At the PBEsol ΔSCF on r2SCAN+rVV10 geometries level, a surface Hf atom (bonded to 6 O, and to O of the adsorbate; 2.0 Å below the adsorbate-free surface's top heavy atom) beside intact adsorbed Mo(CO)6 on hydroxylated monoclinic HfO2(-111), with 2.3 terminal OH, 2.3 bridging OH and 2.3 H2O per nm² (coverage 0.76 per nm²) (remark: its lab check passed, but had no case like this; less sure for a transition metal in a compound) shows a core-level Hf 4f7/2 binding-energy shift (relative to the substrate's own line) of 0.30 eV.